Simulation summary

| crystal | space group | case | functional | remark | result |
|---|---|---|---|---|---|
| ScZnCrO4 | Imma | neutral missing scandium atom (v_Sc), 28-atom cell | DFT (r2SCAN) | - | mean outward shift of the defect site's first shell of neighbours 0.131 Å; largest shift of a host atom 0.187 Å |
| ScBi3S6(0 0 1) | P2_1/m | 11.0 Å film | BLYP | - | ionization energy 4.3 eV |
| Mg5Zr4 | - | (101) slab, about 8 Å thick ({103} on the underlying tetragonal axes) | DFT-PBEsol | - | density of states within about 0.2 eV of the Fermi level 1.120 states/eV per atom |
| Au3SnSb2(1 0 0) | I4/mmm | 4.0 Å film | vdW-DF2 | - | density of states within about 0.2 eV of the Fermi level 0.430 states/eV per atom |
| NaGaO2 | - | (010) slab, about 7 Å thick | DFT (r2SCAN) | - | electron affinity 3.0 eV |
| Sc4AgAl3 | Pmmm | neutral aluminum on the scandium site (Al_Sc) (next to 8 Al), 32-atom cell | rev-vdW-DF2 | - | density of states within about 0.4 eV of the Fermi level 0.701 states/eV per atom |
| Be2Zn2STe3 | P-4m2 | neutral missing tellurium atom (v_Te) (next to 4 Zn), 32-atom cell, from the pure elements | hybrid DFT (HSE06) | doubtful: it includes the strain energy of another functional's geometry | formation energy 3.0 eV |
| epsilon′-FeH(11-20) | - | 6.5 Å film | DFT (r2SCAN) | - | distance between the film's outermost nuclei 5.238 Å; shortest distance between two atoms 1.784 Å |